First-principles data

According to optB88-vdW, a (110) slab of tetragonal Ru$_{4}$PdSi$_{5}$ in P4/mmm (4.1-Å-thick slab) has a calculated band gap E$_{g}$ of 0.0 eV.
According to HSE06, Te substituting for Br (4-fold site) in Cs2Li3Br5 in C2/m (1 in 15) has a substitution energy of 2.9 eV.
At the TM level, the (001) surface of monoclinic InGaAl₂O₆ in C2/c (5.2-Å-thick slab) shows an electron affinity χ of 5.1 eV.
At the PBEsol level, Hg on the Al site in hexagonal ZrAgAl in P6$_{3}$/mmc (1 out of 12) shows a density of electronic states g(E) within roughly 0.4 eV on either side of the Fermi level of 0.700 states/eV per atom.